ZnEuSiSe4 (#40) (+0.5% biaxial strain in the (010) plane) was studied in LDA, where its length of lattice vector a equals 10.48 Å, its b equals 6.088 Å, its lattice parameter c equals 10.43 Å, its mass density equals 5.601 g/cm^3, its mean NN distance equals 2.422 Å and its smallest first-neighbour distance of silicon equals 2.291 Å.
Within PBE, V2LiO4 (#11) is found to have a length of lattice vector a of 5.037 Å, a b of 5.795 Å, a lattice parameter c of 5.299 Å, a mass density of 3.712 g/cm^3, a mean NN distance of 1.933 Å and a β (conventional cell) of 91.25 deg.
Ti3Mg2O8 (#186) (-1.5% uniaxial strain along [0001]) was studied in PBEsol, where its length of lattice vector a equals 5.920 Å, its lattice parameter c equals 9.214 Å, its mass density equals 3.803 g/cm^3, its mean NN distance equals 1.944 Å, its smallest first-neighbour distance of magnesium equals 1.955 Å and its distance from magnesium to the furthest atom in its first coordination sphere equals 2.094 Å.
AlIn3Ga2N6 (#38) was studied in PBEsol, where its length of lattice vector a equals 4.457 Å, its b equals 4.468 Å, its lattice parameter c equals 13.19 Å, its mass density equals 7.521 g/cm^3 and its mean NN distance equals 2.106 Å.
CdSn2CuO4 (Pmm2) (at 6 GPa) was studied in PBE+D3(BJ), where its length of lattice vector a equals 5.452 Å, its b equals 5.453 Å, its lattice parameter c equals 3.788 Å, its mass density equals 7.040 g/cm^3 and its mean NN distance equals 2.053 Å.
FeRu (#65) (at 8 GPa) was studied in PBE, where its length of lattice vector a equals 2.819 Å, its b equals 4.318 Å, its lattice parameter c equals 4.187 Å, its mass density equals 10.22 g/cm^3, its mean NN distance equals 2.524 Å and its smallest first-neighbour distance of iron equals 2.524 Å.
Within PBEsol, BiSc2LaO6 (#146) is found to have a length of lattice vector a of 5.714 Å, a lattice parameter c of 14.13 Å, a mass density of 6.654 g/cm^3 and a mean NN distance of 2.121 Å.
Within PBE, GeSi2N4 (#9) (+1% uniaxial strain along [010]) is found to have a length of lattice vector a of 6.542 Å, a b of 9.486 Å, a lattice parameter c of 5.713 Å, a mass density of 4.217 g/cm^3, a mean NN distance of 1.764 Å and a smallest first-neighbour distance of silicon of 1.729 Å.